Task: estimate the GFN1-xTB (tight binding) result for NbW3Se8 [Pmm2].
Answer: D(E) averaged from about 0.4 eV below to about 0.4 eV above E_F 0.356 states/eV per atom

Task: estimate the DFT-r2SCAN result for Sb(Si) in ordered Si0.75Ge0.25O2 [R-3] (on 1 of 6 sublattice sites) (remark: doubtful: it includes the strain energy of another functional's geometry).
Answer: substitution energy 5.80 eV

Q: What does revPBE+D3(BJ) give for In2SeS [P-3m1]?
A: The harmonic average of the effective mass of holes over crystal directions is 0.198 mₑ, the Hill-averaged shear modulus G_H is 17.29 GPa, the Hill-averaged Young's modulus is 44.09 GPa, the single-crystal elastic constant C11 is 67.54 GPa and the single-crystal elastic constant C12 is 23.43 GPa.

Q: What does DFT-r2SCAN give for the Ni3Sn4 (001) surface [C2/m] (film thickness 15.0 Å) (remark: doubtful: it includes the strain energy of another functional's geometry)?
A: The specific surface energy is 0.98 J/m^2.

Q: What does DFT-PBE give for the Cs2PdC2 (11-20) surface [P-3m1] (film thickness 11.5 Å)?
A: The mean nearest-neighbour distance is 2.167 Å, the slab thickness between the outermost nuclei is 8.946 Å and the separation of the closest pair of atoms is 1.271 Å.

Task: estimate the DFT-r2SCAN result for BaTe2O6 [Cmcm].
Answer: E_form -1.68 eV per atom

Q: What does r2SCAN+D3(BJ) give for an atomically thin sheet of SnPtS4 [C2/m] (1-layer slab)?
A: The harmonic average of the effective mass of holes over crystal directions is 0.469 mₑ.

Q: What does revPBE give for Ga5Sb2P2As [P1] (remark: doubtful: it includes the strain energy of another functional's geometry)?
A: The E_form is -0.28 eV per atom.

Q: What does LAK give for HfZrCN [R3m]?
A: The D(E) averaged from about 0.4 eV below to about 0.4 eV above E_F is 0.217 states/eV per atom.

Q: What does DFT-PBE give for Al6SbP2As3 [Cm]?
A: The avg. distance from P to its 4 NNs is 2.408 Å and the avg. distance from Sb to its 4 NNs is 2.643 Å.

Q: What does DFT-PBE give for CSi4 [C2/m]?
A: The average volume per atom is 14.3 Å3/atom.

Q: What does DFT-PBEsol give for FeB [Pnma]?
A: The magnetization M is 0.56 Bohr magnetons per atom.
Experiment gives FeB (Pnma) a saturation moment per atom of 0.56 μB (FeB type, bulk magnetic measurements).